Simulation summary

[LDA] MnFe2Ni3 in P4/mmm, +0.8% biaxial strain in the (001) plane: a-axis length = 2.411 Å, unit cell dimension c = 10.57 Å, density = 9.259 g cm⁻³, nearest-neighbor distance averaged over all atoms = 2.411 Å, shortest bond length from Fe to its first coordination sphere = 2.411 Å, longest Fe bond length in the first coordination shell = 2.471 Å
[PBEsol] La2NiSiO6 in P4/mmm (remark: not the ground state): a-axis length = 3.736 Å, unit cell dimension c = 7.708 Å, density = 7.108 g cm⁻³, nearest-neighbor distance averaged over all atoms = 1.969 Å